Al3CuTi2 (Cm), biaxial ε∥ = +1.5%, (010) plane by EAM (force field) -> cell volume per atom 16.5 Å3/atom
Bi2Sb4Te9 (P-3m1), biaxial ε∥ = -3%, (0001) plane by PET-MAD-S 1.6+D3(BJ) (machine-learned potential) -> cell volume per atom 32.5 Å3/atom
Ga5AlN6 (P3m1), -2.4% biaxial strain in the (10-10) plane by SevenNet-0 (machine-learned potential) -> cell volume per atom 11.2 Å3/atom
CuBa2Te3 (P-6), P = 4 GPa by PET-OMAD-S (machine-learned potential) -> cell volume per atom 40.7 Å3/atom
TaSi6C7 (R3m) by PET-OMat-S (machine-learned potential) -> cell volume per atom 11.0 Å3/atom
Al2InYN4 (P2/m) by PBEsol -> cell volume per atom 10.8 Å3/atom
YNMO (P-6m2) by PBE -> cell volume per atom 12.5 Å3/atom
BiMn2Br (P3m1) by PBE -> cell volume per atom 25.0 Å3/atom